Calculated properties

ScAl7N8 (Cm), aluminum-site lead, atomically ordered alloy, substitution at the 2a Wyckoff site, 4 neighbouring N atoms, average site–N distance 1.91 Å; HSE06; nearest-neighbor Pb-N distance (charge state -2) 2.42 Å; Pb off-site displacement, q = -2 0.26 Å